r2SCAN ΔSCF on r2SCAN+rVV10 geometries run on bare Rh(111) surface, surface Rh atom (bonded to 9 Rh, and to Si of the adsorbate; level with the adsorbate-free surface's top heavy atom; one of 2 alike) beside the adsorbed product of the step SiH2Cl* → SiH2* + Cl* (earlier: SiH2Cl2 dissociates at its bond to Cl), surface concentration Γ = 1.01 nm⁻² (remark: its lab check passed, but had no case like this; the product may have lower forms) finished: BE(Rh 3d5/2) relative to the Fermi edge with single-line experimental calibration = 306.90 eV, ΔEB(Rh 3d5/2) relative to the substrate line = -0.32 eV, initial-state Rh 3d5/2 chemical shift referenced to the substrate signal = -0.52 eV, ΔBE_final(Rh 3d5/2) vs. substrate peak = 0.20 eV